a-InGaZnO4 model prepared by cooling at 270 K/ps, In atom (bonded to 5 O at 2.08 to 2.29 Å), defect-free, quenched sample 8
functional: LAK on r²SCAN geometries
remark: such values missed their lab check, which had only other elements; a learned potential made the glass
QCC C_Q for In-115: 74 MHz

SiO2 (amorphous, dried, strained and exposed Si, free OH: 1.4/nm²), Si atom (in Cl3Si; bonded to 3 Cl, and to O of the surface) of reacted SiCl4 (split into Cl3Si (on O) and Cl (on Si)), coverage 0.69 per nm²
functional: HSE06 ΔSCF on r²SCAN+rVV10 geometries
remark: not checked against measurements; one small patch, and a learned potential made the glass; the surface is metastable, as it has a lower form; other products may be lower
Si 2p3/2 binding energy shift relative to Si bonded to 4 Cl in gas-phase SiCl4: -0.75 eV

RuCl(CO) adsorbed on Ru(0001)
functional: rev-vdW-DF2
shortest adsorbate-surface Ru-Ru bond length: 2.40 Å
nearest-neighbour C_ads–Ru_surf distance: 2.03 Å
nearest-neighbour Cl_ads–Ru_surf distance: 2.48 Å
ruthenium–carbon bond length in the adsorbate: 2.01 Å
carbon–oxygen bond length in the adsorbate: 1.19 Å
ruthenium–chlorine bond length in the adsorbate: 2.37 Å

amorphous HfO2 surface bearing 6.7 OH groups per nm², reaction [C5H7O2]* + Hf(NEtMe)4 → NEtMe* + [C5H7O2]Hf(NEtMe)3* (Hf(NEtMe)4 = tetrakis(ethylmethylamido)hafnium) at a full inhibitor layer of acetylacetone (enol) (bound by Hacac + OH* → C5H7O2* + H2O; 3.3 per nm²), 1.19 nm² cell, gas at 10 Pa
functional: transition-state theory on optB88-vdW//r²SCAN+rVV10
remark: not checked against measurements; a higher saddle may lie on the way; a product has no bond to the surface, and might desorb; an unconfirmed saddle; crowded by its periodic images; one patch of a glass that a learned potential made; with estimated vibrations
log10(r_net / s⁻¹) per site at 150 °C, competing reactions neglected: -24.4
log10(r_net / s⁻¹) per site at 250 °C, competing reactions neglected: -21.1
log10(r_net / s⁻¹) per site at 350 °C, competing reactions neglected: -18.9